amorphous InGaZnO4 of low density (5.24 g/cm³), O atom (bonded to 2 In and 2 Zn; 2.82 Å from the defect) at an O vacancy (charge 0; the missing O was bonded to 1 Ga and 3 Zn; nearest metals Ga at 1.6 Å, Zn at 1.7 Å, Zn at 2.5 Å, Zn at 2.6 Å and Zn at 3.7 Å)
functional: r²SCAN
remark: not checked against measurements; a learned potential made the glass; with the core hole its sign may differ
ΔE<sub>B</sub>(O 1s, initial state) with respect to the pristine-film O average: 0.33 eV
initial-state oxygen 1s core-electron binding energy minus that of the same atom without the defect: 0.15 eV